Calculated properties

When a Ga atom (bonded to 4 O; 3.77 Å from the defect) at an O vacancy (charge +2; the missing O was bonded to 1 In, 1 Ga and 2 Zn; nearest metals Zn at 1.9 Å, Ga at 2.0 Å, Zn at 2.4 Å, In at 2.5 Å and Ga at 3.2 Å) in a-InGaZnO4 is calculated with r2SCAN meta-GGA (remark: not checked against measurements; a learned potential made the glass; without the cell's charged background, about 0.2 eV higher per unit of positive charge; with the core hole its sign may differ), the initial-state Ga 1s core-level binding energy shift relative to the Ga average in the defect-free film is -0.30 eV and the change in the atom's initial-state Ga 1s binding energy on introducing the defect is -0.01 eV.
We ran r2SCAN with HSE06 band edges + a hydrogenic model with r2SCAN's band mass on interstitial Au (Au_{i}) in argutite (GeO2) (remark: a lower state may be missing; spin-orbit coupling matters here, and is left out; not converged with the cell's size; less sure for a partly filled d or f shell; the host's gap may be too narrow) and found that its ε(+1/0) − Ev is 3.73 eV and its Ec − ε(+1/0) is 0.02 eV.
We ran RPBE//r2SCAN+rVV10 on the reaction Br* + H* → HBr(g) (recombinative desorption) at facing atoms of two dimer rows (Ge-Br and Ge-H) on Ge(001)-(2×1) with all other surface sites capped by H (surface cell area 2.56 nm²) (remark: r2SCAN+rVV10 missed its lab check on barriers; a spin crossing wasn't calculated) and found that its E_act is 2.11 eV.
We ran PBEsol on HSE06 geometries on a complex of a missing O atom and a Mg atom occupying a Hf lattice site (VO–MgHf) in HfZrO4 (space group Pc, #7) (polar orthorhombic phase, Hf and Zr in alternate (001) planes, charge -1, spin 1/2, on the O site with 2 Hf and 1 Zr at a mean 2.11 Å, about C1 symmetry, nucleus: Zr with 6 O at 2.02 to 2.23 Å, with the most spin) (remark: the isotropic part lacks core polarization) and found that its ⁹¹Zr anisotropic hyperfine coupling constant b (A∥ = a + 2b) is -11.6 MHz.